* Ca2AuZnGe2 in #26: r²SCAN E_f -0.66 eV atom⁻¹
* V2Ni3Si in #166: r²SCAN E_f -0.43 eV atom⁻¹
* CoMnI in F-43m: r²SCAN+rVV10 E_f 0.40 eV atom⁻¹
* Na(ClO4)He4 in #216: PBE0 E_f -0.31 eV atom⁻¹
* CeIr4B4 in P42/n: GGA-PBE E_f -0.55 eV atom⁻¹
* Ga3Al5O12 in #146: r²SCAN E_f -2.84 eV atom⁻¹
* Na4GaS3 in #82: r²SCAN E_f -1.06 eV atom⁻¹
* ScCoGa5 in P4/mmm: r²SCAN E_f -0.44 eV atom⁻¹
* Hf2Au in I4/mmm: GGA-PBE E_f -0.44 eV atom⁻¹
* Ta5W2Os2 in #12: GGA-PBE E_f -0.26 eV atom⁻¹
* NiAs-type MoN in P63/mmc: DFT-LDA E_f -0.81 eV atom⁻¹ [measured: MoN (phase not stated): formation enthalpy -17 kcal/mol]
* KFeS2 (potassium iron disulfide) in #122: r²SCAN E_f -0.98 eV atom⁻¹
* Cs2PbO2 in #2: r²SCAN+rVV10 E_f -1.43 eV atom⁻¹
* K2Mn4GeTe3 in #38: r²SCAN+rVV10 E_f -0.62 eV atom⁻¹
* SiPN3 in #9: r²SCAN+rVV10 E_f -0.87 eV atom⁻¹
* MgNi2H3 in I4/mmm: r²SCAN E_f -0.19 eV atom⁻¹